DFT results

At the DFT-HSE06 level, cubic La₄O [Pm3̄m] (ε_biax = -2.4% in the (110) plane) shows a density of states within about 0.2 eV of the Fermi level of 0.931 states/eV per atom, an energy relative to the unstrained cell of 9.242 meV/atom and a mean in-plane stress, positive in tension of -2.254 GPa.
At the DFT (LDA) level, AuCu7 [Fm-3m] shows a density of states within about 0.2 eV of the Fermi level of 0.307 states/eV per atom.
At the rev-vdW-DF2 level, La3Al2 [Immm] shows a density of states within about 0.2 eV of the Fermi level of 0.865 states/eV per atom.
According to DFT-r2SCAN, cubic Co₇Mn [Fm3̄m] has a density of states within about 0.2 eV of the Fermi level of 0.629 states/eV per atom, a spin polarisation near the Fermi level of -57.93 % and a largest spin moment on one atom of 3.390 μB.
According to DFT (LDA), tetragonal In₃Ti [I4/mmm] has a density of states within about 0.2 eV of the Fermi level of 0.489 states/eV per atom, a mean Fermi velocity of 4.487 10⁵ m/s, a shear modulus (Hill average) of 49.94 GPa, a Young's modulus (Hill average) of 126.8 GPa, an elastic constant C11 of 147.5 GPa and an elastic constant C12 of 85.08 GPa.
At the rVV10 level, trigonal WTiSSe₃ [P3m1] shows a density of states within about 0.2 eV of the Fermi level of 0.392 states/eV per atom, a shear modulus (Hill average) of 24.40 GPa, a Young's modulus (Hill average) of 62.48 GPa, an elastic constant C11 of 149.2 GPa, an elastic constant C12 of 44.07 GPa and an elastic constant C13 of 13.61 GPa.
At the DFT-r2SCAN level, tetragonal Zn₃Au₂Cu [P4/mmm] shows a density of states within about 0.2 eV of the Fermi level of 0.228 states/eV per atom.
According to HISS, tetragonal ZnNi₂Sc₃ [P4/mmm] has a density of states within about 0.2 eV of the Fermi level of 0.402 states/eV per atom.